We ran r²SCAN on tetragonal Ta8CuAuAl2 [P422] and found that its volume is 17.1 Å³ per atom.
We ran GGA-PBEsol on orthorhombic Pt2Al [Pnma] and found that its volume is 14.4 Å³ per atom.
We ran HISS on orthorhombic Nb3VRh4In2 [Amm2] and found that its volume is 16.1 Å³ per atom.
We ran GGA-PBEsol on monoclinic GeC [P2/m] (remark: doubtful: it relaxed to a cell whose proportions differ from the given one's by over 8%) and found that its volume is 16.3 Å³ per atom.
When LaRu2Si2N [I4/mmm] is calculated with GGA-PBEsol, the volume is 15.8 Å³ per atom.
When Fr2As3 [Fmmm] is calculated with HSE, the volume is 42.8 Å³ per atom.
When BaCaS2 [P63/mmc] is calculated with GGA-PBEsol, the volume is 26.4 Å³ per atom.
When monoclinic Ca2AlGeAs [P2_1/m] is calculated with GGA-PBEsol, the volume is 24.0 Å³ per atom.